{"formula": "ScZn₂Ge", "sg": "No. 123", "xc": "r2SCAN meta-GGA", "product of resistivity and electron mean free path in the ab plane [10⁻¹⁶ Ω m²]": 12.40, "ρλ product along [001] [10⁻¹⁶ Ω m²]": 14.37}
{"formula": "Hf₂TaMo₃", "sg": "No. 99", "xc": "DFT (PBEsol)", "product of resistivity and electron mean free path in the ab plane [10⁻¹⁶ Ω m²]": 6.004, "ρλ product along [001] [10⁻¹⁶ Ω m²]": 17.78, "Voigt-Reuss-Hill Poisson ratio ν_VRH": 0.365, "polycrystalline longitudinal sound velocity [km s⁻¹]": 4.451, "aggregate shear-wave velocity VS [km s⁻¹]": 2.054, "ΘD (elastic) [K]": 266.2}
{"formula": "Ta3Au", "sg": "P4/mmm", "xc": "r2SCAN meta-GGA", "product of resistivity and electron mean free path in the ab plane [10⁻¹⁶ Ω m²]": 9.621, "ρλ product along [001] [10⁻¹⁶ Ω m²]": 9.416}
{"formula": "GaAl₂Ge", "sg": "No. 160", "xc": "DFT (PBEsol)", "product of resistivity and electron mean free path in the ab plane [10⁻¹⁶ Ω m²]": 12.67, "ρλ product along [001] [10⁻¹⁶ Ω m²]": 12.64}
{"formula": "Sc₂LaNi", "sg": "No. 99", "xc": "r2SCAN meta-GGA", "product of resistivity and electron mean free path in the ab plane [10⁻¹⁶ Ω m²]": 12.58, "ρλ product along [001] [10⁻¹⁶ Ω m²]": 24.20}
{"formula": "ZrHfAg", "sg": "No. 129", "xc": "DFT (PBEsol)", "product of resistivity and electron mean free path in the ab plane [10⁻¹⁶ Ω m²]": 9.835, "ρλ product along [001] [10⁻¹⁶ Ω m²]": 21.16, "Voigt-Reuss-Hill Poisson ratio ν_VRH": 0.323, "polycrystalline longitudinal sound velocity [km s⁻¹]": 4.018, "aggregate shear-wave velocity VS [km s⁻¹]": 2.055, "ΘD (elastic) [K]": 252.2}
{"formula": "LaPt₂Sn", "sg": "No. 166", "case": "constrained to the LaPt₂Ga lattice", "xc": "DFT (PBEsol)", "product of resistivity and electron mean free path in the ab plane [10⁻¹⁶ Ω m²]": 8.892, "ρλ product along [001] [10⁻¹⁶ Ω m²]": 16.16}
{"formula": "MgAgCu₂", "sg": "No. 123", "case": "constrained to the MgRhCu₂ lattice", "xc": "DFT (PBEsol)", "product of resistivity and electron mean free path in the ab plane [10⁻¹⁶ Ω m²]": 7.387, "ρλ product along [001] [10⁻¹⁶ Ω m²]": 7.456}
{"formula": "MoRu", "sg": "No. 187", "xc": "DFT (PBEsol)", "product of resistivity and electron mean free path in the ab plane [10⁻¹⁶ Ω m²]": 5.377, "ρλ product along [001] [10⁻¹⁶ Ω m²]": 7.195}
{"formula": "In", "sg": "I4/mmm", "xc": "r2SCAN meta-GGA", "product of resistivity and electron mean free path in the ab plane [10⁻¹⁶ Ω m²]": 7.576, "ρλ product along [001] [10⁻¹⁶ Ω m²]": 7.245}
{"formula": "MgCd₂Sn", "sg": "No. 123", "xc": "DFT (PBEsol)", "product of resistivity and electron mean free path in the ab plane [10⁻¹⁶ Ω m²]": 9.376, "ρλ product along [001] [10⁻¹⁶ Ω m²]": 7.399, "Voigt-Reuss-Hill Poisson ratio ν_VRH": 0.389, "polycrystalline longitudinal sound velocity [km s⁻¹]": 3.208, "aggregate shear-wave velocity VS [km s⁻¹]": 1.366, "ΘD (elastic) [K]": 163.8}
{"formula": "SrAu2AgZn2", "sg": "P-3m1", "xc": "DFT (PBEsol)", "product of resistivity and electron mean free path in the ab plane [10⁻¹⁶ Ω m²]": 11.13, "ρλ product along [001] [10⁻¹⁶ Ω m²]": 23.38, "Voigt-Reuss-Hill Poisson ratio ν_VRH": 0.328, "polycrystalline longitudinal sound velocity [km s⁻¹]": 3.313, "aggregate shear-wave velocity VS [km s⁻¹]": 1.676, "ΘD (elastic) [K]": 206.0}
{"formula": "NiAs-type PtSn", "sg": "No. 194", "xc": "DFT (PBEsol)", "product of resistivity and electron mean free path in the ab plane [10⁻¹⁶ Ω m²]": 8.554, "ρλ product along [001] [10⁻¹⁶ Ω m²]": 16.09}
{"formula": "YZnGa₂", "sg": "No. 123", "xc": "r2SCAN meta-GGA", "product of resistivity and electron mean free path in the ab plane [10⁻¹⁶ Ω m²]": 15.24, "ρλ product along [001] [10⁻¹⁶ Ω m²]": 13.10}
{"formula": "CuO", "sg": "P42/mmc", "xc": "BLYP", "product of resistivity and electron mean free path in the ab plane [10⁻¹⁶ Ω m²]": 17.57, "ρλ product along [001] [10⁻¹⁶ Ω m²]": 8.771}
{"formula": "ScAgSn", "sg": "No. 187", "case": "constrained to the ScAgGa lattice", "xc": "DFT (PBEsol)", "product of resistivity and electron mean free path in the ab plane [10⁻¹⁶ Ω m²]": 16.39, "ρλ product along [001] [10⁻¹⁶ Ω m²]": 9.605}
{"formula": "bcc molybdenum", "case": "(111) biaxial strain, ε = +1.6%", "xc": "DFT-LDA", "product of resistivity and electron mean free path in the ab plane [10⁻¹⁶ Ω m²]": 5.780, "ρλ product along [001] [10⁻¹⁶ Ω m²]": 5.785, "direction-averaged in-plane stress σip (positive for tension) [GPa]": 6.837}
{"formula": "LiAg", "sg": "No. 166", "xc": "DFT (PBEsol)", "product of resistivity and electron mean free path in the ab plane [10⁻¹⁶ Ω m²]": 8.018, "ρλ product along [001] [10⁻¹⁶ Ω m²]": 11.12}
{"formula": "V₂PdCu", "sg": "No. 123", "xc": "r2SCAN meta-GGA", "product of resistivity and electron mean free path in the ab plane [10⁻¹⁶ Ω m²]": 6.623, "ρλ product along [001] [10⁻¹⁶ Ω m²]": 14.48}
{"formula": "MoPt", "sg": "P-6m2", "case": "on the lattice of MoRu", "xc": "DFT (PBEsol)", "product of resistivity and electron mean free path in the ab plane [10⁻¹⁶ Ω m²]": 6.186, "ρλ product along [001] [10⁻¹⁶ Ω m²]": 6.085}
{"formula": "Au3In", "sg": "P4/mmm", "xc": "DFT (PBEsol)", "product of resistivity and electron mean free path in the ab plane [10⁻¹⁶ Ω m²]": 8.667, "ρλ product along [001] [10⁻¹⁶ Ω m²]": 9.174}
{"formula": "Zr₄PtAg", "sg": "No. 123", "xc": "DFT (PBEsol)", "product of resistivity and electron mean free path in the ab plane [10⁻¹⁶ Ω m²]": 14.09, "ρλ product along [001] [10⁻¹⁶ Ω m²]": 26.43, "Voigt-Reuss-Hill Poisson ratio ν_VRH": 0.323, "polycrystalline longitudinal sound velocity [km s⁻¹]": 4.653, "aggregate shear-wave velocity VS [km s⁻¹]": 2.377, "ΘD (elastic) [K]": 291.9}
{"formula": "MoNi2Cu", "sg": "P4/mmm", "xc": "DFT (PBEsol)", "product of resistivity and electron mean free path in the ab plane [10⁻¹⁶ Ω m²]": 8.290, "ρλ product along [001] [10⁻¹⁶ Ω m²]": 9.192, "Voigt-Reuss-Hill Poisson ratio ν_VRH": 0.331, "polycrystalline longitudinal sound velocity [km s⁻¹]": 5.876, "aggregate shear-wave velocity VS [km s⁻¹]": 2.954, "ΘD (elastic) [K]": 433.4}
{"formula": "SrPdAlSi₂", "sg": "No. 119", "xc": "DFT (PBEsol)", "product of resistivity and electron mean free path in the ab plane [10⁻¹⁶ Ω m²]": 18.36, "ρλ product along [001] [10⁻¹⁶ Ω m²]": 26.09, "Voigt-Reuss-Hill Poisson ratio ν_VRH": 0.251, "polycrystalline longitudinal sound velocity [km s⁻¹]": 5.846, "aggregate shear-wave velocity VS [km s⁻¹]": 3.370, "ΘD (elastic) [K]": 423.5}
{"formula": "TaPdS2", "sg": "P-6m2", "case": "on the lattice of VPdS2", "xc": "r2SCAN meta-GGA", "product of resistivity and electron mean free path in the ab plane [10⁻¹⁶ Ω m²]": 15.92, "ρλ product along [001] [10⁻¹⁶ Ω m²]": 21.42}
{"formula": "CoCu₂In", "sg": "No. 123", "xc": "r2SCAN meta-GGA", "remark": "doubtful: the run may have ended in a false, metastable or unconverged electronic or spin state", "product of resistivity and electron mean free path in the ab plane [10⁻¹⁶ Ω m²]": 13.10, "ρλ product along [001] [10⁻¹⁶ Ω m²]": 26.59}
{"formula": "Ca2LaInN", "sg": "P4/mmm", "xc": "DFT (PBEsol)", "product of resistivity and electron mean free path in the ab plane [10⁻¹⁶ Ω m²]": 18.16, "ρλ product along [001] [10⁻¹⁶ Ω m²]": 17.11, "Voigt-Reuss-Hill Poisson ratio ν_VRH": 0.243, "polycrystalline longitudinal sound velocity [km s⁻¹]": 4.699, "aggregate shear-wave velocity VS [km s⁻¹]": 2.737, "ΘD (elastic) [K]": 312.6}
{"formula": "NiAuSn₂", "sg": "No. 164", "xc": "DFT (PBEsol)", "product of resistivity and electron mean free path in the ab plane [10⁻¹⁶ Ω m²]": 9.086, "ρλ product along [001] [10⁻¹⁶ Ω m²]": 14.01}
{"formula": "MgScZr₂N", "sg": "No. 123", "xc": "DFT (PBEsol)", "product of resistivity and electron mean free path in the ab plane [10⁻¹⁶ Ω m²]": 16.50, "ρλ product along [001] [10⁻¹⁶ Ω m²]": 15.07, "Voigt-Reuss-Hill Poisson ratio ν_VRH": 0.227, "polycrystalline longitudinal sound velocity [km s⁻¹]": 6.841, "aggregate shear-wave velocity VS [km s⁻¹]": 4.064, "ΘD (elastic) [K]": 512.6}
{"formula": "TaRh₂Zn", "sg": "No. 123", "xc": "r2SCAN meta-GGA", "product of resistivity and electron mean free path in the ab plane [10⁻¹⁶ Ω m²]": 8.809, "ρλ product along [001] [10⁻¹⁶ Ω m²]": 7.576}
{"formula": "MgHfZn", "sg": "P4/nmm", "xc": "DFT (PBEsol)", "product of resistivity and electron mean free path in the ab plane [10⁻¹⁶ Ω m²]": 11.69, "ρλ product along [001] [10⁻¹⁶ Ω m²]": 18.04, "Voigt-Reuss-Hill Poisson ratio ν_VRH": 0.267, "polycrystalline longitudinal sound velocity [km s⁻¹]": 3.959, "aggregate shear-wave velocity VS [km s⁻¹]": 2.232, "ΘD (elastic) [K]": 277.9}
{"formula": "LuNiZn₄", "sg": "No. 187", "xc": "DFT (PBEsol)", "product of resistivity and electron mean free path in the ab plane [10⁻¹⁶ Ω m²]": 13.16, "ρλ product along [001] [10⁻¹⁶ Ω m²]": 10.10, "Voigt-Reuss-Hill Poisson ratio ν_VRH": 0.273, "polycrystalline longitudinal sound velocity [km s⁻¹]": 4.577, "aggregate shear-wave velocity VS [km s⁻¹]": 2.559, "ΘD (elastic) [K]": 343.4}